Simulation summary

formula & symmetry & system & method & remark & result \\
\hline
dissociation of adsorbed Si$_3$H$_8$ into adsorbed SiH$_3$SiH$_2$SiH$_2$ and adsorbed H on Ni-terminated δ-Ni$_2$Si(100), axes ordered b < a < c, at a PF$_3$ precoverage of 2.9 nm⁻² & - & 1.05 nm² cell & harmonic transition-state theory on RPBE//rev-vdW-DF2 & the layer rearranges into a higher form than its reference, and a lower one may exist; an adsorbate has partly split & log10 of the reverse rate constant in s⁻¹ at 300 °C, per site at unit coverages 11.0 \\
RuSi & Pm-3m & dissolved Al, rich limits set by the pure elements or spontaneous vacancies, ignoring other compounds & optB86b-vdW on r2SCAN geometries & not checked against measurements & equilibrium activation energy for diffusion by the interstitial mechanism, relative to its most stable site (Ru-rich limit) 8.47 eV; equilibrium activation energy for diffusion by the interstitial mechanism, relative to its most stable site (Si-rich limit) 7.87 eV \\
ZrO$_2$(-111) (monoclinic phase, bare surface) & - & etch step *OH + *OH → *O + H2O(g) (H2O forming from OH and a neighbouring OH; once the site has reacted with 2 HF), 1.33 nm² cell & transition-state theory on rev-vdW-DF2//r2SCAN+rVV10 & not checked against measurements; the initial surface may have a lower form; the products lie above the transition state & lg(k/s⁻¹) for passage over the barrier at 25 °C -9.6; lg(k/s⁻¹) for passage over the barrier at 250 °C 0.2; lg(k/s⁻¹) for passage over the barrier at 600 °C 5.5 \\
amorphous Si3N4 with 4.3 NH2 and 4.3 NH per nm² & - & etch step (*N)3SiF + HCl(g) → (*N)2SiClF + *NH (HCl breaking the Si-N back bond), at the Si that starts bonded to F at 1.61, N at 1.74, N at 1.74 and N at 1.75 Å, whose 1.74 Å bond breaks, 1.16 nm² cell & transition-state theory on HSE06-D3(BJ)//r2SCAN+rVV10 & r2SCAN+rVV10 missed its lab check on barriers; a higher saddle may lie on the way; a proton is already shared or passed in the adsorbed state; its edge-sharing tetrahedra may be unusually reactive; one patch of a glass that a learned potential made; one site of one small amorphous model; the saddle covers only a later part of the step; the surface is metastable, as it has a lower form & decadic logarithm of the barrier-crossing rate constant in s⁻¹ from the adsorbed state at 25 °C -27.3; decadic logarithm of the barrier-crossing rate constant in s⁻¹ from the adsorbed state at 250 °C -10.1; decadic logarithm of the barrier-crossing rate constant in s⁻¹ from the adsorbed state at 600 °C -1.0 \\
a-Ga$_2$O$_3$ & - & Ga atom (neighbours O at 1.82, 1.86, 1.86 and 1.87 Å; nearest metal Ga at 3.11 Å; 4.95 Å from the defect) at an O vacancy with one H 2.1 Å away (charge 0; as H on metal; the missing O was bonded to 3 Ga; the metals nearest to the vacant site are Ga at 1.1 Å, Ga at 1.8 Å, Ga at 3.0 Å, Ga at 3.5 Å and Ga at 3.7 Å) & LAK on r2SCAN geometries & a learned potential made the glass; this form is never the stable one in HSE06 & s-orbital spin population in the atom's PAW sphere 0.001 electrons; α minus β p-electron population in the atom's PAW sphere 0.001 electrons; l = 2 spin population in the atom's PAW augmentation sphere 0.000 electrons \\
4H-SiC & - & potassium-for-silicon substitution, 4H polytype, quasi-cubic (k) Si site, charge +1, 2 unpaired electrons, no free-carrier scattering, 1e20 defects/cm³ & HSE06 (partly with r2SCAN force constants) + T-matrix and Boltzmann transport & the same calculation in r2SCAN missed its lab check on dopants that give free carriers; the defect's scattering is probably a little low; leaves out scattering by the defect's spin or reorientation; from a small supercell, whose images affect the defect strongly & κ$_{lat}$ perpendicular to c at 300 K 176 W m-1 K-1; κ$_L$ ∥ c at 300 K 154 W m-1 K-1 \\
alpha-Al$_2$O$_3$ & R-3c, no. 167 & gold-for-aluminum substitution, charge -1, spin 1/2, about C1 symmetry, nucleus: O with 3 Al at 1.82 to 1.95 Å and 1 Au at 2.28 Å, 2.28 Å from the atom with the most spin & DD-PBE0 on HSE06 geometries & - & isotropic hyperfine parameter a for ¹⁷O -50.3 MHz; anisotropic part b of the ¹⁷O hyperfine interaction (A∥ = a$_{iso}$ + 2b) -16.2 MHz; oxygen-17 quadrupole coupling constant (QCC) 2.03 MHz; atomic spin population (Voronoi partitioning) 0.091 electrons \\
GaAlAs$_2$ (P-4m2) doped with cadmium to 3.4×10²⁰ cm⁻³ (3.12% of the gallium sites) & - & ordered alloy, periodic array of neutral dopants, at the undoped r2SCAN lattice, no spin-orbit coupling & TASK on r2SCAN geometries & not checked against measurements & Γ-valley energy relative to the conduction band minimum in the undoped host 0.161 eV; change with doping in the energy of the zone-centre valley relative to the conduction band edge -0.001 eV; undoped-host energy of the Γ–M conduction valley 0.94 of the way from Γ toward M, measured from the CBM 0.354 eV; doped-minus-undoped energy of the conduction valley at 0.94 of the way from Γ to M relative to the conduction band edge -0.013 eV \\
sinoite (Si$_2$N$_2$O) & - & pair made of a boron-for-silicon substitution and a nitrogen-on-oxygen antisite defect, charge 0, spin 1, about C1 symmetry, nucleus: N with 1 B at 1.55 Å and 2 Si at 1.72 to 1.73 Å, 2.53 Å from the atom with the most spin & PBEsol on HSE06 geometries & - & ¹⁴N isotropic hyperfine coupling constant 1.68 MHz; axial part b of the ¹⁴N hyperfine interaction (A∥ = a$_{iso}$ + 2b) 2.43 MHz; ¹⁴N NQCC -1.73 MHz; atomic spin population (Voronoi partitioning) 0.091 electrons \\
bixbyite In$_2$O$_3$ & Ia-3, no. 206 & pair made of a fluorine interstitial and a hydrogen interstitial, net spin 1 μB at charge +1 and 0 μB at charge 0 & DD-r2SCAN & such values missed their lab check & vertical emission energy for radiative electron capture at charge state +1 1.61 eV \\
zinc-blende GaAs & F-43m, no. 216 & zirconium-for-gallium substitution, neutral, 1 unpaired electron, 1e20 defects/cm³ & HSE06 (partly with r2SCAN force constants) + T-matrix and Boltzmann transport & the same calculation in r2SCAN missed its lab check; leaves out scattering by the defect's spin or reorientation; from a small supercell, whose images affect the defect strongly & reduction in lattice thermal conductivity at 300 K 56 %; thermal resistivity increment ΔW (300 K) 27 m K/kW \\
protolytic elimination of HCl from WCl$_4$I$_2$ + HI to form WCl$_3$I$_3$ in the gas phase & - & - & ωB97M-V on a saddle from the learned potential OrbMol-v2 & not checked against measurements; DFT didn't confirm this saddle & E$_{el}$(TS) − ΣE_el(isolated reactants) for the singlet path 93.3 kJ mol⁻¹ \\